Computed values

trigonal Si2CGe [P3m1] was studied in DFT (PBE), where its near-Fermi-level density of states (DOS, window half-width ≈ 0.2 eV) equals 0.249 states/eV per atom. Within DFT (LDA), the (100) orthorhombic TiMo surface [Cmmm] (6.3 Å thick film) is found to have a near-Fermi-level density of states (DOS, window half-width ≈ 0.2 eV) of 1.544 states/eV per atom. The (110) surface of zinc-blende NbN [F-43m] (11.8 Å film) was studied in DFT (r2SCAN), where its near-Fermi-level density of states (DOS, window half-width ≈ 0.2 eV) equals 0.489 states/eV per atom. Within DFT (r2SCAN), the (100) tetragonal TaSiAs surface [P4/nmm] (5.2 Å thick film) is found to have a near-Fermi-level density of states (DOS, window half-width ≈ 0.2 eV) of 0.769 states/eV per atom. Within DFT (LDA), the (11-20) rhombohedral TiCrC2 surface [R-3m] (8.8 Å thick film) is found to have a near-Fermi-level density of states (DOS, window half-width ≈ 0.2 eV) of 0.476 states/eV per atom. the (001) orthorhombic AuCu2Sn surface [Cmcm] (8.8 Å thick film) was studied in DFT (PBE), where its near-Fermi-level density of states (DOS, window half-width ≈ 0.2 eV) equals 0.313 states/eV per atom. the (100) tetragonal RhAuPb4 surface [I422] (13.9 Å thick film) was studied in DFT (LDA), where its near-Fermi-level density of states (DOS, window half-width ≈ 0.2 eV) equals 0.513 states/eV per atom. the (100) orthorhombic PtPdGeSi surface [Pmn21] (3.6 Å thick film) was studied in r2SCAN+rVV10, where its near-Fermi-level density of states (DOS, window half-width ≈ 0.2 eV) equals 0.594 states/eV per atom. A (001) film of RhCo (about 8 Å thick ({10-11} on the underlying hexagonal axes), with Ru for the outermost Co) was studied in DFT (LDA), where its near-Fermi-level density of states (DOS, window half-width ≈ 0.2 eV) equals 1.564 states/eV per atom, its spin polarization P close to the Fermi level equals -0.34 % and its maximum atom-resolved spin moment equals 1.070 μ_B. the (10-10) hexagonal Ta5NbN6 surface [P-62m] (13.5 Å thick film) was studied in DFT (r2SCAN), where its near-Fermi-level density of states (DOS, window half-width ≈ 0.2 eV) equals 0.218 states/eV per atom. monoclinic NiAl2 [C2/m] was studied in DFT (LDA), where its near-Fermi-level density of states (DOS, window half-width ≈ 0.2 eV) equals 0.337 states/eV per atom. The (11-20) surface of CoPtSi4 [R-3m] (3.9 Å film) was studied in DFT (PBEsol), where its near-Fermi-level density of states (DOS, window half-width ≈ 0.2 eV) equals 0.490 states/eV per atom. Within DFT (LDA), a thin film exposing the (001) face of NiCu6 (slab thickness ca. 8 Å, Miller indices {311} in the underlying cubic lattice, Au substitution at the outermost Cu positions) is found to have a near-Fermi-level density of states (DOS, window half-width ≈ 0.2 eV) of 0.387 states/eV per atom. the (010) orthorhombic TiNbMo2 surface [Imm2] (4.4 Å thick film) was studied in r2SCAN+rVV10, where its near-Fermi-level density of states (DOS, window half-width ≈ 0.2 eV) equals 1.220 states/eV per atom. The (100) surface of MgAg3 [I4/mmm] (4.1 Å film) was studied in PW91, where its near-Fermi-level density of states (DOS, window half-width ≈ 0.2 eV) equals 0.378 states/eV per atom. Within DFT (PBE), the (11-20) hexagonal CoFe surface [P-6m2] (4.9 Å thick film) (remark: doubtful) is found to have a near-Fermi-level density of states (DOS, window half-width ≈ 0.2 eV) of 2.842 states/eV per atom. the (110) cubic vanadium surface [Im-3m] (12.6 Å thick film) was studied in DFT (r2SCAN), where its near-Fermi-level density of states (DOS, window half-width ≈ 0.2 eV) equals 1.578 states/eV per atom. Within PW91, a freestanding sheet of CdI2-type titanium ditelluride (4-layer) is found to have a near-Fermi-level density of states (DOS, window half-width ≈ 0.2 eV) of 0.489 states/eV per atom. Within vdW-DF-cx, hexagonal HfVN2 [P-6m2] is found to have a near-Fermi-level density of states (DOS, window half-width ≈ 0.2 eV) of 0.437 states/eV per atom and a ⟨v_F⟩ of 3.295 10⁵ m/s. Within DFT (PBE), cubic KIn3 [Fm-3m] (remark: doubtful) is found to have a near-Fermi-level density of states (DOS, window half-width ≈ 0.2 eV) of 0.202 states/eV per atom and a ⟨v_F⟩ of 7.209 10⁵ m/s. Within DFT (PBEsol), the (111) cubic europium(II) fluoride surface [Fm-3m] (13.3 Å thick film) (remark: doubtful) is found to have a near-Fermi-level density of states (DOS, window half-width ≈ 0.2 eV) of 0.347 states/eV per atom and a spin polarization P close to the Fermi level of 88.06 %. orthorhombic FeNiB2 [Pmn21] was studied in DFT (LDA) (remark: doubtful), where its near-Fermi-level density of states (DOS, window half-width ≈ 0.2 eV) equals 0.325 states/eV per atom. The (001) surface of Cu [Fm-3m] (10.7 Å film) was studied in DFT (PBEsol), where its near-Fermi-level density of states (DOS, window half-width ≈ 0.2 eV) equals 0.291 states/eV per atom. A freestanding sheet of orthorhombic ScVTe10 [Amm2] (layer count 1) was studied in PBE+D3(BJ) (remark: doubtful), where its near-Fermi-level density of states (DOS, window half-width ≈ 0.2 eV) equals 0.393 states/eV per atom and its spin polarization P close to the Fermi level equals 33.89 %. Within DFT (PBE), the (100) orthorhombic Ca3GaAl2Sb surface [Imm2] (10.8 Å thick film) is found to have a near-Fermi-level density of states (DOS, window half-width ≈ 0.2 eV) of 0.445 states/eV per atom. Within DFT (r2SCAN), a sheet of 4H-NbSe2 [P-6m2] (4 layers) is found to have a near-Fermi-level density of states (DOS, window half-width ≈ 0.2 eV) of 0.838 states/eV per atom. B2 MgAu [Pm-3m] was studied in PBE+D3, where its near-Fermi-level density of states (DOS, window half-width ≈ 0.2 eV) equals 0.270 states/eV per atom and its ⟨v_F⟩ equals 12.98 10⁵ m/s. Within DFT (LDA), the (11-20) hexagonal ordered Hf0.5Zr0.5 surface [P-6m2] (12.9 Å thick film) (remark: doubtful) is found to have a near-Fermi-level density of states (DOS, window half-width ≈ 0.2 eV) of 0.954 states/eV per atom. Within PBE+D3(BJ), monoclinic HfTeS2 [P21/m] is found to have a near-Fermi-level density of states (DOS, window half-width ≈ 0.2 eV) of 0.070 states/eV per atom. the (110) orthorhombic Fe2CoNi surface [Pmmm] (6.2 Å thick film) was studied in DFT (PBEsol), where its near-Fermi-level density of states (DOS, window half-width ≈ 0.2 eV) equals 0.940 states/eV per atom, its spin polarization P close to the Fermi level equals -69.28 % and its maximum atom-resolved spin moment equals 2.878 μ_B. TaSi2 [I4/mmm] was studied in DFT (PBE), where its near-Fermi-level density of states (DOS, window half-width ≈ 0.2 eV) equals 0.283 states/eV per atom. Within WC, the (110) orthorhombic PtPdCo2 surface [Pmmm] (8.7 Å thick film) is found to have a near-Fermi-level density of states (DOS, window half-width ≈ 0.2 eV) of 1.280 states/eV per atom, a spin polarization P close to the Fermi level of -71.14 % and a maximum atom-resolved spin moment of 1.997 μ_B.